First-principles data

According to HSE06-D3(BJ)//r2SCAN+rVV10, the etch step (*N)2(*NH)Si(NH2) + HCl(g) → (*N)2(*NH)SiCl + NH3(g) (HCl replacing NH2) on non-crystalline Si3N4 with surface concentrations [NH2] = 4.3 nm⁻² and [NH] = 4.3 nm⁻² (reacting Si initially has N nearest neighbors at 1.71, 1.71, 1.81 and 1.85 Å and loses its bond to the one at 1.71 Å, 1.16 nm² cell) (remark: one patch of a glass that a learned potential made; one site of one small amorphous model; the saddle covers only a later part of the step; the surface is metastable, as it has a lower form) has a calculated gap of the thin slab with its surface states (at the transition state) of 4.22 eV. According to HSE06-D3(BJ)//r2SCAN+rVV10, the reaction BCl3(g) → BCl2* + Cl* (dissociative adsorption; BCl2 goes to the Si rest atom and Cl to the Si adatom) at an adatom and the nearest rest atom (bare Si and bare Si) on clean Si(111)-2×2 with adatoms (in-plane supercell area of 1.54 nm²) (remark: its k-points omit Γ, so the gap may be too wide) has a calculated gap of the thin slab with its surface states (before the step) of 1.11 eV, a highest occupied level of the slab (before the step, relative to vacuum) of -5.26 eV, a lowest unoccupied level of the slab (before the step, relative to vacuum) of -4.16 eV, a calculated gap of the thin slab with its surface states (at the transition state) of 1.08 eV and a calculated gap of the thin slab with its surface states (with the products adsorbed) of 1.01 eV. At the HSE06-D3(BJ)//r2SCAN+rVV10 level, the etch step (*Ge)(*Si)GeCl2 + Cl2(g) → (*Ge)GeCl3 + *SiCl (Cl2 breaking the Ge-Si back bond; once the site has reacted with 1 Cl2) on Si0.5Ge0.5(100)-(2×1), with one Cl on each dimer atom (at the Ge that starts bonded to Cl at 2.18, Cl at 2.27, Si at 2.44 and Ge at 2.52 Å, whose 2.44 Å bond breaks, 1.22 nm² cell) (remark: includes the strain of a crowded layer; its k-points omit Γ, so the gap may be too wide; one random arrangement of the alloy) shows a calculated gap of the thin slab with its surface states (before the step) of 1.85 eV, a highest occupied level of the slab (before the step, relative to vacuum) of -6.56 eV, a lowest unoccupied level of the slab (before the step, relative to vacuum) of -4.71 eV, a calculated gap of the thin slab with its surface states (after the step, with any gaseous product gone) of 1.97 eV, a highest occupied level of the slab (after the step, with any gaseous product gone, relative to vacuum) of -6.83 eV and a lowest unoccupied level of the slab (after the step, with any gaseous product gone, relative to vacuum) of -4.86 eV. At the HSE06-D3(BJ)//r2SCAN+rVV10 level, the reaction InCH3(g) → InCH3* (adsorption of a growth species) on clean GaP(001)-2×4 with mixed dimers (in-plane supercell area of 2.36 nm²) (remark: a bond of the slab itself opens; its k-points omit Γ, so the gap may be too wide) shows a calculated gap of the thin slab with its surface states (before adsorption) of 1.94 eV, a highest occupied level of the slab (before adsorption, relative to vacuum) of -5.05 eV, a lowest unoccupied level of the slab (before adsorption, relative to vacuum) of -3.11 eV, a calculated gap of the thin slab with its surface states (with the molecule adsorbed) of 1.79 eV, a highest occupied level of the slab (with the molecule adsorbed, relative to vacuum) of -4.92 eV and a lowest unoccupied level of the slab (with the molecule adsorbed, relative to vacuum) of -3.13 eV. According to HSE06-D3(BJ)//r2SCAN+rVV10, the reaction Hf(NMe2)4 → Hf(NMe2)3* + NMe2* (dissociative adsorption) on monolayer h-BN (in-plane supercell area of 1.35 nm²) has a calculated gap of the thin slab with its surface states (before the step) of 6.08 eV, a highest occupied level of the slab (before the step, relative to vacuum) of -7.00 eV and a lowest unoccupied level of the slab (before the step, relative to vacuum) of -0.92 eV. According to r2SCAN+rVV10, the etch step (*O)2SiF2 + H2O(g) + H2O(g) → (*O)SiF2(OH) + *OH + H2O(g) (H2O breaking the Si-O back bond, with a second H2O as the proton's relay; once the site has reacted with 1 HF) on amorphous SiO2 slab terminated with OH at an areal density of 4.1 nm⁻² (Si center, neighbors before reaction F (1.57 Å), F (1.58 Å), O (1.60 Å) and O (1.61 Å), scission of the 1.61 Å bond, 1.45 nm² cell) (remark: one patch of a glass that a learned potential made; one site of one small amorphous model; the surface is metastable, as it has a lower form) has a calculated gap of the thin slab with its surface states (before the step) of 6.33 eV and a calculated gap of the thin slab with its surface states (at the transition state) of 6.13 eV. According to HSE06-D3(BJ)//r2SCAN+rVV10, the etch step *Ga + *NH2 + HF(g) → *Ga-F + NH3(g) (HF turning NH2 into NH3; once the site has reacted with 2 HF) on bare (10-10) surface of GaN (simulation cell of 0.99 nm²) has a calculated gap of the thin slab with its surface states (before the step) of 2.94 eV, a highest occupied level of the slab (before the step, relative to vacuum) of -7.22 eV, a lowest unoccupied level of the slab (before the step, relative to vacuum) of -4.27 eV, a calculated gap of the thin slab with its surface states (at the transition state) of 2.81 eV, a calculated gap of the thin slab with its surface states (after the step, with any gaseous product gone) of 2.66 eV and a highest occupied level of the slab (after the step, with any gaseous product gone, relative to vacuum) of -8.19 eV. According to HSE06-D3(BJ)//r2SCAN+rVV10, the etch step (*C)3SiF + HF(g) + H2O(g) → (*C)2SiF2 + *CH + H2O(g) (HF breaking the Si-C back bond, with H2O as the proton's relay) on 4H-SiC(0001) slab whose top-layer Si atoms are each capped with a single H (simulation cell of 0.98 nm²) (remark: on the hexagonally stacked one of this polytype's two terraces) has a calculated gap of the thin slab with its surface states (before the step) of 3.42 eV, a highest occupied level of the slab (before the step, relative to vacuum) of -6.71 eV, a lowest unoccupied level of the slab (before the step, relative to vacuum) of -3.29 eV, a calculated gap of the thin slab with its surface states (after the step, with any gaseous product gone) of 3.38 eV, a highest occupied level of the slab (after the step, with any gaseous product gone, relative to vacuum) of -6.78 eV and a lowest unoccupied level of the slab (after the step, with any gaseous product gone, relative to vacuum) of -3.40 eV. At the HSE06-D3(BJ)//r2SCAN+rVV10 level, the etch step (*NH)2(*O)Si(OH) + HF(g) → (*NH)2(*O)SiF + H2O(g) (HF replacing OH, with a neighbouring group of the surface as the proton's relay) on NH2/OH/NH-terminated a-Si2N2O (1.7, 3.4 and 3.4 groups/nm², respectively) (Si center, neighbors before reaction O (1.62 Å), O (1.66 Å), N (1.70 Å) and N (1.73 Å), scission of the 1.62 Å bond, 1.18 nm² cell) (remark: its edge-sharing tetrahedra may be unusually reactive; one patch of a glass that a learned potential made; one site of one small amorphous model; the surface is metastable, as it has a lower form) shows a calculated gap of the thin slab with its surface states (after the step, with any gaseous product gone) of 5.19 eV, a highest occupied level of the slab (after the step, with any gaseous product gone, relative to vacuum) of -6.20 eV and a lowest unoccupied level of the slab (after the step, with any gaseous product gone, relative to vacuum) of -1.01 eV. According to r2SCAN+rVV10, a neutral Sn atom on Si's site in clean Si(001)-2×1, with its top layer of P (2.36 nm² cell) (remark: its k-points omit Γ, so the gap may be too wide) has a calculated gap of the thin slab with its surface states (with Sn in the second atomic layer) of 1.20 eV and a calculated gap of the thin slab with its surface states (with Sn in the third atomic layer (between the dimer rows)) of 1.18 eV. According to HSE06-D3(BJ)//r2SCAN+rVV10, a neutral As atom on Si's site in H-capped 4H-SiC(0001) (in-plane supercell area of 0.98 nm²) (remark: its k-points omit Γ, so the gap may be too wide) has a calculated gap of the thin slab with its surface states (with As in the top atomic layer, without that site's H) of 3.67 eV, a highest occupied level of the slab (with As in the top atomic layer, without that site's H, relative to vacuum) of -6.57 eV and a lowest unoccupied level of the slab (with As in the top atomic layer, without that site's H, relative to vacuum) of -2.90 eV. At the HSE06-D3(BJ)//r2SCAN+rVV10 level, the etch step CH2F2(g) → CH2F (on 1 O) + F (on 2 Zn) (CH2F2 breaking its C-F bond) on amorphous-phase InGaZnO4 with a clean, unfunctionalized surface (simulation cell of 1.16 nm²) (remark: one patch of a glass that a learned potential made) shows a calculated gap of the thin slab with its surface states (before the step) of 2.99 eV, a highest occupied level of the slab (before the step, relative to vacuum) of -8.03 eV, a lowest unoccupied level of the slab (before the step, relative to vacuum) of -5.04 eV, a calculated gap of the thin slab with its surface states (at the transition state) of 3.00 eV and a calculated gap of the thin slab with its surface states (with the products adsorbed) of 2.97 eV. According to HSE06-D3(BJ)//r2SCAN+rVV10, a neutral Sn atom on Si's site in H-capped 4H-SiC(000-1) (in-plane supercell area of 0.98 nm²) (remark: its k-points omit Γ, so the gap may be too wide) has a calculated gap of the thin slab with its surface states (with Sn in the second atomic layer) of 3.70 eV, a highest occupied level of the slab (with Sn in the second atomic layer, relative to vacuum) of -4.46 eV, a lowest unoccupied level of the slab (with Sn in the second atomic layer, relative to vacuum) of -0.76 eV, a calculated gap of the thin slab with its surface states (with Sn in the fourth atomic layer) of 3.70 eV, a highest occupied level of the slab (with Sn in the fourth atomic layer, relative to vacuum) of -4.48 eV and a lowest unoccupied level of the slab (with Sn in the fourth atomic layer, relative to vacuum) of -0.78 eV. At the HSE06-D3(BJ)//r2SCAN+rVV10 level, the etch step (*Ge)3GeF + HF(g) → (*Ge)2GeF2 + *GeH (HF breaking the Ge-Ge back bond) on Ge(111), with one H on each top Ge atom (1.25 nm² cell) (remark: its k-points omit Γ, so the gap may be too wide) shows a calculated gap of the thin slab with its surface states (before the step) of 1.81 eV, a highest occupied level of the slab (before the step, relative to vacuum) of -5.18 eV, a lowest unoccupied level of the slab (before the step, relative to vacuum) of -3.36 eV, a calculated gap of the thin slab with its surface states (at the transition state) of 1.77 eV and a calculated gap of the thin slab with its surface states (with the products adsorbed) of 1.89 eV. At the HSE06-D3(BJ)//r2SCAN+rVV10 level, the etch step Br2(g) → Br (on 1 Al and 1 N) + Br (on 1 Al) (Br2 breaking its Br-Br bond) on bare AlN(10-10) (0.93 nm² cell) shows a calculated gap of the thin slab with its surface states (before the step) of 3.89 eV, a highest occupied level of the slab (before the step, relative to vacuum) of -6.34 eV, a lowest unoccupied level of the slab (before the step, relative to vacuum) of -2.45 eV, a calculated gap of the thin slab with its surface states (at the transition state) of 3.24 eV and a calculated gap of the thin slab with its surface states (with the products adsorbed) of 3.13 eV. At the HSE06-D3(BJ)//r2SCAN+rVV10 level, the etch step *TiF2 + *O + HF(g) + HF(g) → *TiF2-F + *O-H + HF(g) (HF splitting its H-F bond over TiF2 and O, with a second HF as the proton's relay) on fluorinated anatase TiO2(101), with 5.2 terminal F and 5.2 bridging F per nm² (simulation cell of 1.16 nm²) shows a calculated gap of the thin slab with its surface states (before the step) of 4.07 eV, a highest occupied level of the slab (before the step, relative to vacuum) of -10.55 eV, a lowest unoccupied level of the slab (before the step, relative to vacuum) of -6.48 eV, a calculated gap of the thin slab with its surface states (at the transition state) of 4.09 eV, a calculated gap of the thin slab with its surface states (after the step, with any gaseous product gone) of 4.09 eV and a highest occupied level of the slab (after the step, with any gaseous product gone, relative to vacuum) of -10.55 eV.